First-principles data

a free-standing (0001) film of 7 cation layers cut from α (corundum, R-3c) Al2O3, indexed on a 4.8 × 4.8 × 13.0 Å cell, 2×2 cell, bare
functional: r2SCAN+rVV10
remark: not checked against measurements
vertical distance from cation layer 1 to cation layer 2, counted from the surface and averaged over the upper and lower faces: 1.718 Å
vertical distance from cation layer 2 to cation layer 3, counted from the surface and averaged over the upper and lower faces: 2.231 Å
vertical distance from cation layer 3 to cation layer 4, counted from the surface and averaged over the upper and lower faces: 2.170 Å

a free-standing (112) film of 8 cation layers cut from tetragonal (P42/nmc) ZrO2, indexed on a 3.6 × 3.6 × 5.2 Å cell, in-plane lattice relaxed, with areas as cut, bare
functional: r2SCAN+rVV10
remark: not checked against measurements; the film left that phase as it relaxed, and what it became depends on the search
vertical distance from cation layer 1 to cation layer 2, counted from the surface and averaged over the upper and lower faces: 1.605 Å
vertical distance from cation layer 2 to cation layer 3, counted from the surface and averaged over the upper and lower faces: 1.987 Å
vertical distance from cation layer 3 to cation layer 4, counted from the surface and averaged over the upper and lower faces: 1.983 Å
vertical distance from cation layer 4 to cation layer 5, counted from the surface and averaged over the upper and lower faces: 1.904 Å